Computed values

## C4H12CuN2O6 (C2/c)
r²SCAN+rVV10 results
electric field gradient Vzz at N: -4.49 ×10²¹ V/m²
asymmetry parameter of the electric field gradient at N: 0.12
magnitude of CQ(N): 2.22 MHz
highest pure quadrupole resonance frequency of nitrogen: 1.73 MHz
electric field gradient Vzz at Cu: -12.0 ×10²¹ V/m²
asymmetry parameter of the electric field gradient at Cu: 0.06

## ordered La2Ge0.5Si0.5 (C2/c)
r²SCAN results
electric field gradient Vzz at Ge: 13.2 ×10²¹ V/m²
asymmetry parameter of the electric field gradient at Ge: 0.08
magnitude of CQ(Ge): 62.4 MHz
highest pure quadrupole resonance frequency of germanium: 10.4 MHz
electric field gradient Vzz at Si: 2.38 ×10²¹ V/m²
asymmetry parameter of the electric field gradient at Si: 0.56

## Y-Pt-Zn-Al compound YPtZn2Al (Imm2)
r²SCAN results
electric field gradient Vzz at Y: 7.54 ×10²¹ V/m²
asymmetry parameter of the electric field gradient at Y: 0.02
electric field gradient Vzz at Al: -1.25 ×10²¹ V/m²
asymmetry parameter of the electric field gradient at Al: 0.70
magnitude of CQ(Al): 4.43 MHz
highest pure quadrupole resonance frequency of aluminum: 1.23 MHz

## scandium niobium nitride Sc4NbN5 (Immm)
r²SCAN results
electric field gradient Vzz at Nb: 2.68 ×10²¹ V/m²
asymmetry parameter of the electric field gradient at Nb: 0.95
magnitude of CQ(Nb): 20.8 MHz
highest pure quadrupole resonance frequency of niobium: 3.20 MHz

## Ba6FIn2N (Fm-3m)
r²SCAN+rVV10 results
electric field gradient Vzz at Ba: -8.97 ×10²¹ V/m²
asymmetry parameter of the electric field gradient at Ba: 0.00
magnitude of CQ(Ba): 51.2 MHz
highest pure quadrupole resonance frequency of barium: 25.6 MHz
electric field gradient Vzz at In: 0.00 ×10²¹ V/m²
electric field gradient Vzz at N: 0.00 ×10²¹ V/m²

## Sr-Au-Sn compound SrAu2Sn2 (I4/mmm)
r²SCAN results
electric field gradient Vzz at Sr: 4.24 ×10²¹ V/m²
asymmetry parameter of the electric field gradient at Sr: 0.00
magnitude of CQ(Sr): 31.3 MHz
highest pure quadrupole resonance frequency of strontium: 5.22 MHz
electric field gradient Vzz at Sn: -12.0 ×10²¹ V/m²
asymmetry parameter of the electric field gradient at Sn: 0.00

## zirconium molybdenum silicide Zr2MoSi2 (P4/mbm)
r²SCAN results
electric field gradient Vzz at Zr: 3.85 ×10²¹ V/m²
asymmetry parameter of the electric field gradient at Zr: 0.94
magnitude of CQ(Zr): 16.4 MHz
highest pure quadrupole resonance frequency of zirconium: 4.37 MHz
electric field gradient Vzz at Mo: 4.48 ×10²¹ V/m²
asymmetry parameter of the electric field gradient at Mo: 0.00

## PoRb2Se4 (C2/m)
r²SCAN+rVV10 results
electric field gradient Vzz at Rb: -2.26 ×10²¹ V/m²
asymmetry parameter of the electric field gradient at Rb: 0.70
magnitude of CQ(Rb): 7.29 MHz
highest pure quadrupole resonance frequency of rubidium: 3.93 MHz
electric field gradient Vzz at Po: -240 ×10²¹ V/m²
asymmetry parameter of the electric field gradient at Po: 0.04

## rubidium potassium silver oxide RbK2AgO2 (Pnnm)
r²SCAN results
electric field gradient Vzz at Rb: 13.0 ×10²¹ V/m²
asymmetry parameter of the electric field gradient at Rb: 0.25
magnitude of CQ(Rb): 41.9 MHz
highest pure quadrupole resonance frequency of rubidium: 21.1 MHz
electric field gradient Vzz at K: 4.73 ×10²¹ V/m²
asymmetry parameter of the electric field gradient at K: 0.12

## Y-Pt-Ga compound YPtGa2 (Cmcm)
r²SCAN results
electric field gradient Vzz at Y: -5.65 ×10²¹ V/m²
asymmetry parameter of the electric field gradient at Y: 0.92
electric field gradient Vzz at Ga: 4.03 ×10²¹ V/m²
asymmetry parameter of the electric field gradient at Ga: 0.04
magnitude of CQ(Ga): 16.7 MHz
highest pure quadrupole resonance frequency of gallium: 8.33 MHz

## sodium indium germanide Na5InGe2 (P21/m)
r²SCAN results
electric field gradient Vzz at In: -28.3 ×10²¹ V/m²
asymmetry parameter of the electric field gradient at In: 0.04
magnitude of CQ(In): 528 MHz
highest pure quadrupole resonance frequency of indium: 88.0 MHz

## NiRh5Se8 (F-43m)
r²SCAN results
electric field gradient Vzz at Ni: 0.00 ×10²¹ V/m²

## Mg-Ag-Zn compound MgAg2Zn10 (Fmmm)
r²SCAN results
electric field gradient Vzz at Mg: -0.45 ×10²¹ V/m²
asymmetry parameter of the electric field gradient at Mg: 0.71
magnitude of CQ(Mg): 2.18 MHz
highest pure quadrupole resonance frequency of magnesium: 0.605 MHz
electric field gradient Vzz at Ag: -6.11 ×10²¹ V/m²
asymmetry parameter of the electric field gradient at Ag: 0.56

## PSeTh (P4/nmm)
r²SCAN results
electric field gradient Vzz at Th: -5.56 ×10²¹ V/m²
asymmetry parameter of the electric field gradient at Th: 0.00
magnitude of CQ(Th): 418 MHz
highest pure quadrupole resonance frequency of thorium: 126 MHz
electric field gradient Vzz at P: -9.15 ×10²¹ V/m²
asymmetry parameter of the electric field gradient at P: 0.00

## magnesium hafnium tantalum nitride Mg2HfTa3N6 (C2/m)
r²SCAN results
electric field gradient Vzz at Mg: -0.36 ×10²¹ V/m²
asymmetry parameter of the electric field gradient at Mg: 0.05
magnitude of CQ(Mg): 1.75 MHz
highest pure quadrupole resonance frequency of magnesium: 0.526 MHz
electric field gradient Vzz at Hf: 7.68 ×10²¹ V/m²
asymmetry parameter of the electric field gradient at Hf: 0.36

## Sr-La-Co compound SrLa12Co6 (Im-3)
r²SCAN results
electric field gradient Vzz at Sr: 0.15 ×10²¹ V/m²
asymmetry parameter of the electric field gradient at Sr: 0.58
magnitude of CQ(Sr): 1.11 MHz
highest pure quadrupole resonance frequency of strontium: 0.180 MHz
electric field gradient Vzz at La: -10.4 ×10²¹ V/m²
asymmetry parameter of the electric field gradient at La: 0.46

## Y2ZnTe4 (Pnma)
r²SCAN+rVV10 results
electric field gradient Vzz at Zn: 0.45 ×10²¹ V/m²
asymmetry parameter of the electric field gradient at Zn: 0.54
magnitude of CQ(Zn): 1.33 MHz
highest pure quadrupole resonance frequency of zinc: 0.378 MHz

## Sr-Cu-In compound Sr3Cu2In4 (C2/m)
r²SCAN results
electric field gradient Vzz at Cu: 5.91 ×10²¹ V/m²
asymmetry parameter of the electric field gradient at Cu: 0.03
magnitude of CQ(Cu): 31.4 MHz
highest pure quadrupole resonance frequency of copper: 15.7 MHz

## thallium strontium manganese chloride Tl3SrMn2Cl9 (P-3m1)
r²SCAN+U+rVV10 results
electric field gradient Vzz at Sr: -4.53 ×10²¹ V/m²
asymmetry parameter of the electric field gradient at Sr: 0.00
magnitude of CQ(Sr): 33.4 MHz
highest pure quadrupole resonance frequency of strontium: 5.57 MHz
electric field gradient Vzz at Mn: 0.50 ×10²¹ V/m²
asymmetry parameter of the electric field gradient at Mn: 0.00

## La-Sc-Cu-Ga compound LaSc2Cu2Ga2 (R-3m)
r²SCAN results
electric field gradient Vzz at Ga: 1.75 ×10²¹ V/m²
asymmetry parameter of the electric field gradient at Ga: 0.00
magnitude of CQ(Ga): 7.25 MHz
highest pure quadrupole resonance frequency of gallium: 3.62 MHz

## TlClO3 (thallous chlorate) (R3m)
r²SCAN results
electric field gradient Vzz at Tl: 2.25 ×10²¹ V/m²
asymmetry parameter of the electric field gradient at Tl: 0.00
electric field gradient Vzz at Cl: -29.0 ×10²¹ V/m²
asymmetry parameter of the electric field gradient at Cl: 0.00
magnitude of CQ(Cl): 57.3 MHz
highest pure quadrupole resonance frequency of chlorine: 28.7 MHz

## KO25P6Si2Ti3 (P-31c)
r²SCAN+U results
electric field gradient Vzz at K: -2.13 ×10²¹ V/m²
asymmetry parameter of the electric field gradient at K: 0.00
magnitude of CQ(K): 3.10 MHz
highest pure quadrupole resonance frequency of potassium: 1.55 MHz
electric field gradient Vzz at Si: 0.05 ×10²¹ V/m²
asymmetry parameter of the electric field gradient at Si: 0.00

## BiP2S7Tl (P21/c)
r²SCAN results
electric field gradient Vzz at Tl: 3.35 ×10²¹ V/m²
asymmetry parameter of the electric field gradient at Tl: 0.85
electric field gradient Vzz at Bi: -10.5 ×10²¹ V/m²
asymmetry parameter of the electric field gradient at Bi: 0.48
magnitude of CQ(Bi): 107 MHz
highest pure quadrupole resonance frequency of bismuth: 17.5 MHz

## Ag(NO3)2 (silver dinitrate) (C2/c)
r²SCAN+rVV10 results
electric field gradient Vzz at Ag: -6.40 ×10²¹ V/m²
asymmetry parameter of the electric field gradient at Ag: 0.01
electric field gradient Vzz at N: 1.05 ×10²¹ V/m²
asymmetry parameter of the electric field gradient at N: 0.72
magnitude of CQ(N): 0.521 MHz
highest pure quadrupole resonance frequency of nitrogen: 0.484 MHz

## Sr-Rh-Zn compound Sr4RhZn3 (Pmm2)
r²SCAN results
electric field gradient Vzz at Rh: 3.55 ×10²¹ V/m²
asymmetry parameter of the electric field gradient at Rh: 0.30

## strontium scandium selenide SrSc2Se4 (Pnma)
r²SCAN+rVV10 results
electric field gradient Vzz at Sr: 0.79 ×10²¹ V/m²
asymmetry parameter of the electric field gradient at Sr: 0.45
magnitude of CQ(Sr): 5.79 MHz
highest pure quadrupole resonance frequency of strontium: 0.950 MHz

## Tl4SnS4 (P21/c)
r²SCAN+rVV10 results
electric field gradient Vzz at Sn: 1.85 ×10²¹ V/m²
asymmetry parameter of the electric field gradient at Sn: 0.72

## lithium yttrium tin sulfide Li3Y3SnS8 (R-3m)
r²SCAN results
electric field gradient Vzz at Sn: -1.34 ×10²¹ V/m²
asymmetry parameter of the electric field gradient at Sn: 0.00

## Mn3IrGe (P213)
r²SCAN results
electric field gradient Vzz at Mn: 4.49 ×10²¹ V/m²
asymmetry parameter of the electric field gradient at Mn: 0.64
magnitude of CQ(Mn): 35.8 MHz
highest pure quadrupole resonance frequency of manganese: 10.0 MHz
electric field gradient Vzz at Ge: 3.73 ×10²¹ V/m²
asymmetry parameter of the electric field gradient at Ge: 0.32

## SrIrAgGe (P4/nmm)
r²SCAN results
electric field gradient Vzz at Sr: -5.56 ×10²¹ V/m²
asymmetry parameter of the electric field gradient at Sr: 0.00
magnitude of CQ(Sr): 41.0 MHz
highest pure quadrupole resonance frequency of strontium: 6.83 MHz
electric field gradient Vzz at Ag: 13.6 ×10²¹ V/m²
asymmetry parameter of the electric field gradient at Ag: 0.00

## Ca3InN3 (P63/m)
r²SCAN results
electric field gradient Vzz at Ca: 4.69 ×10²¹ V/m²
asymmetry parameter of the electric field gradient at Ca: 0.22
magnitude of CQ(Ca): 4.62 MHz
highest pure quadrupole resonance frequency of calcium: 0.986 MHz
electric field gradient Vzz at In: 32.9 ×10²¹ V/m²
asymmetry parameter of the electric field gradient at In: 0.00

## Mg-In-Sn compound MgInSn (I4mm)
r²SCAN results
electric field gradient Vzz at Mg: 0.13 ×10²¹ V/m²
asymmetry parameter of the electric field gradient at Mg: 0.00
magnitude of CQ(Mg): 0.636 MHz
highest pure quadrupole resonance frequency of magnesium: 0.191 MHz
electric field gradient Vzz at In: -0.63 ×10²¹ V/m²
asymmetry parameter of the electric field gradient at In: 0.00